crystal  system  method  remark  result
amorphous InGaZnO4  O atom (bonded to 3 In and 1 Ga; 3.83 Å from the defect) at an O vacancy holding one H (charge +1; as H on metal; the missing O was bonded to 1 In and 3 Ga; nearest metals Ga at 2.0 Å, Ga at 2.3 Å, Ga at 2.4 Å, In at 2.5 Å and Ga at 3.7 Å)  r²SCAN  such values missed their lab check; a learned potential made the glass  nuclear quadrupole coupling constant C_Q of ¹⁷O -2.27 MHz; asymmetry parameter of the nuclear quadrupole interaction 0.70
amorphous indium gallium zinc oxide with an atomic ratio of In:Ga:Zn = 3:1:2  O atom (bonded to 2 In and 1 Ga; to 3 In and 1 Ga without the defect; 3.64 Å from the defect) at an O vacancy (charge 0; the missing O was bonded to 3 In; nearest metals In at 1.3 Å, In at 1.9 Å, In at 2.6 Å, In at 3.6 Å and Zn at 3.8 Å)  LAK on r2SCAN geometries  such values missed their lab check; a learned potential made the glass  nuclear quadrupole coupling constant C_Q of ¹⁷O 3.27 MHz